Simulation summary

[LDA] rocksalt YN(001) surface, 4.9 Å thick: CBM depth below vacuum = 2.72 eV
[GGA-PBE] InTaO2S2 (Cmmm), (100) surface, 13.5 Å film: CBM depth below vacuum = 7.01 eV
[r²SCAN] ScAlN2 (R3m), (11-20) surface, 6.6 Å film: CBM depth below vacuum = 2.05 eV
[HSE06@PBE] CdZnS2, (11-20) film, about 8 Å thick (on the ordered crystal's own axes), with Te for the outermost S: CBM depth below vacuum = 3.34 eV
[LDA] PdPtCl4 (Pc), sheet, 2 layers: CBM depth below vacuum = 5.51 eV
[PBE0@PBE] NaSbTe₂(112̄0) surface (R3̄m, No. 166), 10.9 Å thick: CBM depth below vacuum = 3.52 eV
[GGA-PBE] SbRhS₄, nanosheet: CBM depth below vacuum = 5.46 eV
[PBE+D3(BJ)] Sb₂Te₃ (Pnma, No. 62), nanosheet, 2 layers thick: CBM depth below vacuum = 4.06 eV
[HSE06@PBE] InGaAlN₃(112̄0) surface (P3m1, No. 156), 4.9 Å thick: CBM depth below vacuum = 4.29 eV
[PBE+D3(BJ)] α-SnO (P4/nmm, No. 129), nanosheet, 2 layers thick: CBM depth below vacuum = 3.52 eV [observed: SnO (P4/nmm): electron affinity 3.8 eV (printed film about 4 nm thick, UPS)]
[PBE+D3(BJ)] InAs, (110)-oriented film, thickness ~11 Å, Sb replacing the outermost As atoms: CBM depth below vacuum = 3.99 eV
[GGA-PBEsol] BaCdPF (P4/nmm), (100) surface, 6.4 Å film: CBM depth below vacuum = 3.01 eV
[GGA-PBE] wurtzite AlP(112̄0) surface, 11.7 Å thick: CBM depth below vacuum = 3.89 eV
[PW91] Lu2Si2O7 (C2/m), (110) surface, 15.9 Å film: CBM depth below vacuum = 2.35 eV
[GGA-PBEsol] γ-Y₂Si₂O₇(010) surface, 5.4 Å thick: CBM depth below vacuum = 2.48 eV
[BLYP] Sb₂STe₂ (R3m, No. 160), nanosheet, 1L (remark: doubtful): CBM depth below vacuum = 3.68 eV
[optB88-vdW] WSSe (Cm, No. 8), nanosheet, 2 layers thick (remark: doubtful): CBM depth below vacuum = 3.69 eV
[HSE06@PBE] Pb₃SSeTe(010) surface (Imm2, No. 44), 9.5 Å thick: CBM depth below vacuum = 3.64 eV
[GGA-PBE] PbGeS₃ (P2₁/c, No. 14), nanosheet, 1L: CBM depth below vacuum = 3.43 eV
[HSEsol] PtS₂ (P3̄m1, No. 164), nanosheet, 2 layers thick: CBM depth below vacuum = 4.66 eV
[HSE06@PBE] Ga₂AlPAs₂(100) surface (I4̄m2, No. 119), 5.9 Å thick: CBM depth below vacuum = 4.76 eV
[GGA-PBE] Al₄Te₂SeS, nanosheet: CBM depth below vacuum = 4.03 eV
[HSE06@PBE] SnO₂ (P6₃mc, No. 186), nanosheet, 3 layers thick (remark: doubtful): CBM depth below vacuum = 5.87 eV [observed: SnO2 (P42/mnm): electron affinity 5 eV]
[GGA-PBE] Sc₂TiSiO₇(010) surface (Cm, No. 8), 4.3 Å thick: CBM depth below vacuum = 2.17 eV